crystal & symmetry & case & theory & remark & result \\
\hline
scandium titanium silicide (ScTi₂Si₂) & P4/mbm, tetragonal & - & DFT-PBEsol & without LO-TO splitting & highest zone-center phonon frequency 425 cm-1 \\
vanadium silicide (VSi) & Pnma, orthorhombic & on the lattice of TiSi & DFT-PBEsol & without LO-TO splitting & highest zone-center phonon frequency 406 cm-1 \\
Mo-Ni compound MoNi₄ & I4/m, tetragonal & - & DFT (LDA) & - & formation energy -0.13 eV/atom \\
Ba-Ir-Ni compound Ba₂IrNi & R3m, rhombohedral & - & vdW-DF2 & - & net magnetic moment 0.00 μB/atom \\
Al-W-Mo compound Al₃W₂Mo & P2/m, monoclinic & - & DFT (r2SCAN) & - & volume 15.4 Å³/atom \\
rhenium nitride (Re₂N) & P6₃/mmc, hexagonal & - & DFT-PBEsol & - & volume 11.3 Å³/atom \\
hexagonal Ni₃Sn & - & - & hybrid DFT (HSE06) & - & density of states within about 0.2 eV of the Fermi level 0.319 states/eV per atom \\
strontium aluminum oxide (SrAlO₃) & Pm-3m, cubic & +4.5% shear strain between [110] and [001] & DFT-PBEsol & - & calculated band gap 0.00 eV \\